Simulation summary

Crystal & Space group & System & Method & Remark & Result \\
\hline
Mg$_5$Zn$_3$O$_8$ & Pm & neutral $\mathrm{V_{O}}$ (site 6 of 8), 32-atom supercell, elemental reference states & MACE-MPA-0 (machine-learned potential) & - & defect formation energy 5.68 eV \\
CaPtZn$_3$ & Cmcm & (110) surface, 15.4 Å thin film & DFT-HSE06 & - & work function Φ 3.89 eV \\
CsHgBiF$_6$ & P312 & - & r2SCAN+D4 & - & cell volume per atom 22.8 A^3/atom \\
SiC$_2$N$_4$ & Pn-3m & $\mathrm{Be_{C}}$, 1 in every 16 substituted & DFT-r2SCAN & - & total magnetization of the cell 2 μ_B; maximum local spin moment 0.546 μ_B \\
Ti$_2$In$_5$ & - & (100)-oriented slab, approximately 10 Å thick, with Zn on the outermost In sites & DFT-HSE06 & doubtful & density of electronic states g(E) within roughly 0.2 eV on either side of the Fermi level 0.388 states/eV per atom \\
Mn$_2$AsSb & P-6m2 & (11-20) surface, 5.6 Å thin film & v2-sregTM & - & net magnetization 1.79 μB/atom \\
Ba$_2$CaSnSe$_4$ & P2/m & $\mathrm{In_{Sn}}$, 1 in every 4 substituted & r2SCAN+D3(BJ) & - & total magnetization of the cell 1 μ_B; maximum local spin moment 0.337 μ_B \\
Sc$_2$Mn$_2$CSi$_2$ & I4/mmm & neutral $\mathrm{V_{C}}$, supercell size: 35 atoms & DFT-r2SCAN & doubtful & average nearest-neighbor outward relaxation at the defect site -0.016 angstrom; largest atomic shift in the host crystal 0.106 angstrom \\
Zn$_8$S$_4$Se$_3$Te & Pmm2 & neutral $\mathrm{V_{Se}}$ (site 2 of 2), 32-atom supercell, elemental reference states & DFT-HSE06 & - & defect formation energy 3.70 eV \\
TaW3Mo2N6 & Cm & - & BEEF-vdW & - & density of electronic states g(E) within roughly 0.4 eV on either side of the Fermi level 0.497 states/eV per atom \\
Rb$_2$PdBrCl$_2$I & Amm2 & - & DFT-HSE06 & - & Voigt–Reuss–Hill shear modulus 5.89 GPa; Young's modulus (Voigt–Reuss–Hill average) 14.72 GPa; mixing energy relative to Rb$_2$PdCl$_3$I and Rb$_2$PdBr$_3$I in the Amm2 structure -0.283 meV atom⁻¹; ν (Hill average) 0.249; polycrystalline longitudinal sound velocity 2.236 km/s; transverse sound velocity v$_t$ of the polycrystalline aggregate 1.292 km/s \\
lithium hexafluoroantimonate(V) & R-3 & (10-10) surface, 4.5 Å thin film & DFT-r2SCAN & - & calculated band gap E$_g$ 1.33 eV \\
VP$_2$S$_6$ & R3 & two-dimensional crystal, 1L nanosheet & TASK & - & maximum local spin moment 1.637 μ_B \\
PtZn$_3$ & - & (100)-oriented slab, with a thickness of about 8 Å & TM & doubtful & work function Φ 4.53 eV \\
ZrAu & P4/nmm & (001) surface, 12.6 Å thin film & DFT-PBEsol & - & density of electronic states g(E) within roughly 0.2 eV on either side of the Fermi level 0.754 states/eV per atom \\
PdAgTl$_2$Cl$_6$ & Fm-3m & $\mathrm{Sn_{Tl}}$, 1 in every 8 substituted & DFT-PBEsol & doubtful & substitution energy 0.59 eV \\
RhCo$_2$Pt & I-4m2 & (100) surface, 3.7 Å thin film & HISS & doubtful: it includes the strain energy of another functional's geometry & surface energy γ 1.69 J m-2 \\
W3VS5Se3 & P3m1 & neutral H interstitial, 36-atom cell, from the pure elements & r2SCAN+D3(BJ) & - & defect formation energy 0.08 eV \\
InAl$_3$P$_2$SbAs & Cm & - & PET-MAD-S 1.6 (machine-learned potential) & - & polycrystalline longitudinal sound velocity 5.343 km/s; transverse sound velocity v$_t$ of the polycrystalline aggregate 2.981 km/s; Debye temperature Θ$_D$ from the average sound velocity 340.8 K \\
YRu$_6$P$_4$ & P-6m2 & neutral $\mathrm{V_{P}}$ (9-fold site), 33-atom supercell, elemental reference states & DFT-PBEsol & - & defect formation energy 5.65 eV \\
TiMo$_3$S$_8$ & Pmm2 & neutral $\mathrm{V_{S}}$ (site 1 of 4), supercell size: 24 atoms & GFN1-xTB (tight binding) & - & density of electronic states g(E) within roughly 0.4 eV on either side of the Fermi level 0.491 states/eV per atom \\
Au$_6$GeBi$_2$ & P-3m1 & (10-10) surface, 10.1 Å thin film & DFT-PBEsol & - & work function Φ 4.68 eV \\
triclinic bismuth tantalate & - & $\mathrm{Ru_{Ta}}$ (site 1 of 2), 1 in every 4 substituted & DFT-PBEsol & doubtful: differences from other cells or methods may come from unequal k-meshes, smearings or other settings & maximum local spin moment 1.475 μ_B \\
CdI2-type silicon disulfide & - & $\mathrm{Au_{Si}}$, 1 in every 9 substituted & HSE06+D3(BJ) & - & calculated max. energy gap near E$_F$ 1.421 eV; calculated energy gap between occupied and unoccupied states 0.000 eV \\